Calculated properties

crystal; symmetry; method; result
trigonal Ga₂Cr₃MoC₂; P3m1, trigonal; r²SCAN; "Re ε_r at 633 nm wavelength 9.6; ε_2 at 633 nm 21"
monoclinic RhScPr₂O₆; P2₁/c, monoclinic; r²SCAN; average volume per atom 12.7 Å³ per atom
orthorhombic TiMnSb₂O₈; Cmmm, orthorhombic; r²SCAN+U; average volume per atom 11.5 Å³ per atom
hexagonal LuHPo; P6̄m2, hexagonal; r²SCAN; "m_h (∥ ab) 0.18 m_0; hole effective mass along c 0.89 m_0"
orthorhombic Rh₃HfSc₂Ge₃; Amm2, orthorhombic; r²SCAN; "mean net atomic charge of Sc from Bader analysis 1.60 e; mean net atomic charge of Hf from Bader analysis 1.69 e; mean net atomic charge of Rh from Bader analysis -0.90 e; mean net atomic charge of Ge from Bader analysis -0.73 e"
orthorhombic ZnV₂; Fmmm, orthorhombic; r²SCAN; "bare intraband plasma frequency ħω_p 4.93 eV; lowest of the three principal unscreened plasma energies 3.60 eV; lowest plasmon energy 16.10 eV; opaque-surface solar absorptance α_sol 40 %; visible light transmittance of a 10 nm film 20 %; hyperbolic window width 0.00 eV"
La2CuAu3Al4; P-4m2; r²SCAN; "imaginary dielectric function ε_2 (interband only) at 0.5 eV 61; imaginary dielectric function ε_2 (interband only) at 0.75 eV 36; imaginary dielectric function ε_2 (interband only) at 1 eV 32; imaginary dielectric function ε_2 (interband only) at 1.25 eV 23; imaginary dielectric function ε_2 (interband only) at 1.5 eV 17; imaginary dielectric function ε_2 (interband only) at 2 eV 11"
trigonal Pb₂Rb₂AsP; P3m1, trigonal; r²SCAN+rVV10; "energy above the ground-state hull 15 meV/atom; E_coh per atom 2.83 eV atom⁻¹; ρ 5.68 g cm⁻³; DFT+SOC formation energy -0.397 eV atom⁻¹"
hexagonal Pd₆Y₂P₃; P6̄2m, hexagonal; r²SCAN; "CIELAB lightness 78; redness (a*) -1; CIELAB b* 0.00; C* value in CIELAB color space 1"
rhombohedral Sc₂CBr₂; R3̄m, rhombohedral; r²SCAN+rVV10; formation energy -1.53 eV atom⁻¹
orthorhombic MgCa₃O₄; Pmmm, orthorhombic; r²SCAN; formation energy -3.07 eV atom⁻¹
monoclinic IrYbF₇; P2₁, monoclinic; HSE; computed bandgap 2.17 eV